DFT results

When interstitial sulfur beneath the stepped Rh(211) surface (1.4 S atoms/nm², lowest-energy site 2.15–4.3 Å below the surface) is calculated with rev-vdW-DF2 (remark: metastable, as a structure with a displaced host atom lies lower), the S z-coordinate relative to the top atoms of the clean slab (positive towards vacuum) is -3.63 Å, the distance from the sulfur atom to its nearest rhodium neighbor is 2.14 Å and the net Bader charge of S is -0.13 e.